CsCl-type SiRu (Pm-3m)
functional: rSCAN
remark: doubtful
density of electronic states g(E) within roughly 0.2 eV on either side of the Fermi level: 0.107 states/eV per atom

Ti<sub>5</sub>NiBSi<sub>2</sub> (Amm2, #38), +1% biaxial strain in the (001) plane
functional: PBE
density of electronic states g(E) within roughly 0.2 eV on either side of the Fermi level: 0.930 states/eV per atom

ZrWSe<sub>2</sub>Te<sub>2</sub> (P2/m, #10)
functional: PBE+D3(BJ)
density of electronic states g(E) within roughly 0.2 eV on either side of the Fermi level: 0.556 states/eV per atom

PdNi (P-6m2), +1.5% biaxial strain in the (10-10) plane
functional: PBEsol
density of electronic states g(E) within roughly 0.2 eV on either side of the Fermi level: 1.970 states/eV per atom
Fermi-surface average of v<sub>F</sub>: 2.183 10⁵ m/s
spin polarization near E<sub>F</sub>: -80.78 %
largest single-site spin moment (m<sub>max</sub>): 0.852 Bohr magnetons
elastic strain energy: 5.132 meV atom⁻¹
average in-plane stress (σ<sub>xx</sub> + σ<sub>yy</sub>)/2 (tensile > 0): 4.202 GPa

molybdenum iron gallium germanide Mo<sub>3</sub>Fe<sub>3</sub>GaGe (Pm, #6)
functional: PBE
density of electronic states g(E) within roughly 0.2 eV on either side of the Fermi level: 0.703 states/eV per atom
spin polarization near E<sub>F</sub>: -0.46 %
largest single-site spin moment (m<sub>max</sub>): 2.184 Bohr magnetons

zirconium titanium niobium nitride ZrTi<sub>3</sub>NbN<sub>5</sub> (I4mm, #107)
functional: WC
density of electronic states g(E) within roughly 0.2 eV on either side of the Fermi level: 0.381 states/eV per atom

intermetallic Ru<sub>2</sub>IrCuAl<sub>4</sub> (Pmmm, #47)
functional: WC
density of electronic states g(E) within roughly 0.2 eV on either side of the Fermi level: 0.292 states/eV per atom

intermetallic Ni<sub>3</sub>Sn<sub>2</sub>Bi<sub>2</sub> (C2/m, #12), +4.5% biaxial strain in the (001) plane, other dimensions held
functional: WC
density of electronic states g(E) within roughly 0.2 eV on either side of the Fermi level: 0.586 states/eV per atom
elastic strain energy: 45.38 meV atom⁻¹
average in-plane stress (σ<sub>xx</sub> + σ<sub>yy</sub>)/2 (tensile > 0): 7.233 GPa

Sr2HfRuO6 (C2/m, monoclinic), +4.5% biaxial strain in the (001) plane
functional: r2SCAN
density of electronic states g(E) within roughly 0.2 eV on either side of the Fermi level: 0.160 states/eV per atom
spin polarization near E<sub>F</sub>: -99.99 %
largest single-site spin moment (m<sub>max</sub>): 1.499 Bohr magnetons
elastic strain energy: 37.30 meV atom⁻¹
average in-plane stress (σ<sub>xx</sub> + σ<sub>yy</sub>)/2 (tensile > 0): 10.71 GPa

sodium gold bismuth sulfide Na<sub>4</sub>AuBiS<sub>4</sub> (C2/m, #12), -1.2% uniaxial strain along [010]
functional: PBEsol
density of electronic states g(E) within roughly 0.2 eV on either side of the Fermi level: 0.421 states/eV per atom
elastic strain energy: 0.846 meV atom⁻¹
longitudinal stress in uniaxial tension (+) or compression (−): -0.745 GPa

iron cobalt nickel boride FeCo<sub>2</sub>NiB<sub>2</sub> (Fmm2, #42), -3% biaxial strain in the (100) plane, other dimensions held
functional: PBEsol
density of electronic states g(E) within roughly 0.2 eV on either side of the Fermi level: 0.936 states/eV per atom
spin polarization near E<sub>F</sub>: -46.48 %
largest single-site spin moment (m<sub>max</sub>): 1.593 Bohr magnetons
elastic strain energy: 33.86 meV atom⁻¹
average in-plane stress (σ<sub>xx</sub> + σ<sub>yy</sub>)/2 (tensile > 0): -23.16 GPa

MoReSe4 (P-6m2), on the lattice of MoReS4
functional: PW91
density of electronic states g(E) within roughly 0.2 eV on either side of the Fermi level: 0.446 states/eV per atom

ThRh2 (P63/mmc), at 4.5 GPa
functional: r2SCAN+SOC
density of electronic states g(E) within roughly 0.2 eV on either side of the Fermi level: 0.240 states/eV per atom

B27 titanium monosilicide, +1% biaxial strain in the (100) plane
functional: LDA
density of electronic states g(E) within roughly 0.2 eV on either side of the Fermi level: 0.292 states/eV per atom
elastic strain energy: 2.688 meV atom⁻¹
average in-plane stress (σ<sub>xx</sub> + σ<sub>yy</sub>)/2 (tensile > 0): 3.023 GPa

manganese thiogallate, 2D sheet
functional: PBE+rVV10L
density of electronic states g(E) within roughly 0.2 eV on either side of the Fermi level: 0.282 states/eV per atom
spin polarization near E<sub>F</sub>: 16.16 %
largest single-site spin moment (m<sub>max</sub>): 3.955 Bohr magnetons

ScFe5 (P6/mmm)
functional: PBE
density of electronic states g(E) within roughly 0.2 eV on either side of the Fermi level: 0.907 states/eV per atom
spin polarization near E<sub>F</sub>: 13.70 %
largest single-site spin moment (m<sub>max</sub>): 1.999 Bohr magnetons

Ni<sub>3</sub>GeSi (Cmcm, #63)
functional: LDA
density of electronic states g(E) within roughly 0.2 eV on either side of the Fermi level: 0.401 states/eV per atom

intermetallic Fe<sub>2</sub>CoPd<sub>2</sub>Ni (Amm2, #38), -1.5% uniaxial strain along [010]
functional: PBE
density of electronic states g(E) within roughly 0.2 eV on either side of the Fermi level: 0.792 states/eV per atom
spin polarization near E<sub>F</sub>: -64.21 %
largest single-site spin moment (m<sub>max</sub>): 2.954 Bohr magnetons
elastic strain energy: 1.088 meV atom⁻¹
longitudinal stress in uniaxial tension (+) or compression (−): -1.706 GPa

Cu<sub>2</sub>SiO<sub>4</sub> (I-42m, #121)
functional: PBEsol
remark: not the ground state
density of electronic states g(E) within roughly 0.2 eV on either side of the Fermi level: 0.525 states/eV per atom
largest single-site spin moment (m<sub>max</sub>): 0.000 Bohr magnetons

intermetallic PtPdSn<sub>8</sub> (C222, #21), +2% uniaxial strain along [100], other dimensions held
functional: PBEsol
density of electronic states g(E) within roughly 0.2 eV on either side of the Fermi level: 0.344 states/eV per atom
elastic strain energy: 2.903 meV atom⁻¹
longitudinal stress in uniaxial tension (+) or compression (−): 2.326 GPa

intermetallic RuAl<sub>2</sub>Co (Fm-3m, #225), at 5 GPa
functional: PBE
density of electronic states g(E) within roughly 0.2 eV on either side of the Fermi level: 0.494 states/eV per atom
Fermi-surface average of v<sub>F</sub>: 4.824 10⁵ m/s

tantalum selenide Ta<sub>2</sub>Se<sub>5</sub> (I4/mmm, #139)
functional: PBEsol
density of electronic states g(E) within roughly 0.2 eV on either side of the Fermi level: 0.500 states/eV per atom

L10 NiCu
functional: r2SCAN
remark: doubtful
density of electronic states g(E) within roughly 0.2 eV on either side of the Fermi level: 1.029 states/eV per atom

yttrium ruthenium phosphide YRu<sub>2</sub>P<sub>2</sub> (I4/mmm, #139), -1% uniaxial strain along [001]
functional: PBEsol
density of electronic states g(E) within roughly 0.2 eV on either side of the Fermi level: 0.364 states/eV per atom
elastic strain energy: 1.153 meV atom⁻¹
longitudinal stress in uniaxial tension (+) or compression (−): -2.441 GPa